Simulation summary

[r2SCAN+rVV10] tetragonal CaPb (space group P4/mmm, No. 123): net spin moment = 0.00 μB per atom
[r2SCAN+D4] Hg3Ta2Se4 (space group R-3m): net spin moment = 0.00 μB per atom
[GGA-PBEsol] tetragonal YZnH (space group P4/nmm, No. 129): net spin moment = 0.00 μB per atom
[r²SCAN] triclinic LaAgNb4O12 (space group P1, No. 1): net spin moment = 0.00 μB per atom
[r2SCAN+rVV10] orthorhombic potassium tetrathiophosphate (space group Pnma, No. 62): net spin moment = 0.00 μB per atom
[HSE] Sr3PbS4 (space group Pmmm): net spin moment = 0.00 μB per atom
[GGA-PBEsol] K6Ba3P4 (space group R3m): net spin moment = 0.00 μB per atom
[r²SCAN] tetragonal LuFe2Ge2 (space group I4/mmm, No. 139): net spin moment = 1.05 μB per atom
[r²SCAN] TiAu2Zn (space group Fm-3m): net spin moment = 0.00 μB per atom
[r²SCAN] tetragonal CeTh2O4S2 (space group I4/mmm, No. 139): net spin moment = 0.00 μB per atom
[r²SCAN] hexagonal YGaGe (space group P-6m2, No. 187): net spin moment = 0.00 μB per atom
[r²SCAN] cubic platinum digermanide (space group Fm-3m, No. 225): net spin moment = 0.00 μB per atom
[r²SCAN] hexagonal Y2ReOs3 (space group P6_3/mmc, No. 194): net spin moment = 0.00 μB per atom
[GGA-PBEsol] trigonal Ba3Ga3Si2AsO14 (space group P321, No. 150): net spin moment = 0.00 μB per atom
[LDA] hexagonal tantalum disulphide (space group P6_3/mmc, No. 194): net spin moment = 0.00 μB per atom
[r2SCAN+rVV10] tetragonal CsCuCdTe2 (space group I-4m2, No. 119): net spin moment = 0.00 μB per atom
[GGA-PBE] orthorhombic YAlSi (space group Cmcm, No. 63): net spin moment = 0.00 μB per atom
[GGA-PBEsol] cubic CaPd6Pb (space group Fm-3m, No. 225): net spin moment = 0.00 μB per atom
[r²SCAN] tetragonal ScGeS (space group P4/nmm, No. 129): net spin moment = 0.00 μB per atom
[r2SCAN+D4] trigonal Cd2SCl2 (space group P3m1, No. 156): net spin moment = 0.00 μB per atom
[r²SCAN] tetragonal Cs2ZrTeI4 (space group P4mm, No. 99): net spin moment = 0.00 μB per atom
[HSE] tetragonal double perovskite Sr2CdWO6 (space group I4/m): net spin moment = 0.00 μB per atom
[r²SCAN] CeThN2Te (space group P3m1): net spin moment = 0.00 μB per atom
[r²SCAN] tetragonal lithium alanate (space group I4_1/a, No. 88): net spin moment = 0.00 μB per atom
[r2SCAN+rVV10] rhombohedral BiClF2 (space group R3m, No. 160): net spin moment = 0.00 μB per atom
[GGA-PBEsol] tetragonal MoSi (space group P4/nmm, No. 129): net spin moment = 0.00 μB per atom
[r2SCANh] rhombohedral NaZn4N3 (space group R-3m, No. 166): net spin moment = 0.00 μB per atom
[optB86b-vdW] trigonal MgAl2As2S4 (space group P-3m1, No. 164): net spin moment = 0.00 μB per atom
[r²SCAN] trigonal Mg3In3N2 (space group P-3m1, No. 164): net spin moment = 0.00 μB per atom
[LDA] cubic ThRu (space group Pm-3m, No. 221): net spin moment = 0.00 μB per atom
[r²SCAN] cubic cesium tetrahydridoborate (space group F-43m, No. 216): net spin moment = 0.00 μB per atom
[r²SCAN] rhombohedral CsTe2O6 (space group R-3m, No. 166): net spin moment = 0.00 μB per atom